First-principles data

- Bi₂GeTe₄, nanosheet, biaxially strained in plane by -0.5%: PBE elastic strain energy 0.427 meV atom⁻¹, average in-plane stress σ2D (+ tensile, − compressive) -0.519 N/m
- CHfNZr (R3m), under biaxial strain of -1.5% in the (0001) plane: PBEsol unit cell dimension a 3.193 angstrom, unit cell dimension c 16.05 angstrom, crystallographic density Dx 10.39 g/cm^3, average nearest-neighbor distance ⟨dNN⟩ 2.266 angstrom, shortest center-to-vertex distance in the Zr coordination polyhedron 2.282 angstrom, distance from Zr to its farthest first-shell neighbor 2.302 angstrom
- AlAsGa₂Sb₂ (Imm2), under biaxial strain of -2% in the (001) plane: PBE0@PBE calculated band gap Eg 1.6 eV
- antiperovskite Fe₃NRh: LDA D(E) averaged from about 0.2 eV below to about 0.2 eV above EF 1.154 states/eV per atom, spin polarization near EF -18.61 %, highest spin magnetic moment among all atomic sites 2.368 μ_B
- InS, nanosheet: WC ionization potential (IP) 6.4 eV
- AsAuO₇P₂ (C2): PBE0@PBE calculated Eg^dir 4.791 eV
- O₈Ti₃W (P2/m): PBE (remark: doubtful: it includes the strain energy of another functional's geometry) heat of formation -2.7 eV per atom
- beta-NaFeO2-type MgN₂Si, under biaxial strain of -2% in the (100) plane: SevenNet-0+D3(BJ) (machine-learned potential) V/N 10 Å^3/atom
- PtPdSi (P63/mmc): SevenNet-l3i5 (machine-learned potential) V/N 15 Å^3/atom
- N₂SiZn (R3̄m): PBE me* 0.43 m_0
- FeMnNiPt (Pmmm): PBEsol (remark: not the ground state) V/N 12 Å^3/atom
- Hg4SSe3 (P3m1), -2.4% biaxial strain in the (0001) plane: r2SCAN V/N 28 Å^3/atom
- Hf4Al2CN (P-3m1): PET-MAD-S 1.6 (machine-learned potential) (remark: without LO-TO splitting) highest-frequency Γ mode without LO–TO splitting 612 1/cm
- NbSi₈Ti₄Zr₃ (Pmm2), under biaxial strain of +2.4% in the (010) plane: PET-MAD-S 1.6 (machine-learned potential) V/N 17 Å^3/atom
- GeSi₄Sn (P3m1): HSE06 calculated Eg^dir 0.937 eV
- LiS₂Sb (Pmmm), at a pressure of 4 GPa: WC D(E) averaged from about 0.2 eV below to about 0.2 eV above EF 0.352 states/eV per atom, mean carrier speed at the Fermi energy 5.386 10⁵ m/s